Calculated properties

fluorinated monoclinic ZrO2(-111), with 18.0 F per nm², ligand transfer F* + AlCl(CH3)2 → Cl* + AlF(CH3)2, which hands Cl to a top Zr atom (originally bonded to 5 F and 3 O; already with 2 Cl in place of as many F), 1.33 nm² cell by r²SCAN+rVV10 (remark: the starting surface has a lower form; the surface is metastable, as it has a lower form) => interatomic Cl-Zr distance in the activated complex (bond made by the reaction) 3.31 Å, interatomic Al-F distance in the activated complex (bond made by the reaction) 1.98 Å, Al-Cl separation at the saddle point (bond broken in the reaction) 2.89 Å, r‡(F-Zr), shorter of two cleaved bonds 2.23 Å, F–Zr distance at the saddle point, longer of two bonds broken by the reaction 2.37 Å, lower bound on ν‡, the imaginary frequency at the saddle point 74 cm-1